ordered GaTe0.5Se0.5 (R3m) (-2.25% biaxial strain in the (0001) plane, other dimensions held) was studied in PBEsol+D3, where its lowest optical phonon at the zone centre (negative if imaginary) equals 50.89 cm⁻¹.
Within PET-OMat-S (machine-learned potential), Co8IrTa2Ti (Cm) is found to have a lowest optical phonon at the zone centre (negative if imaginary) of 89.26 cm⁻¹.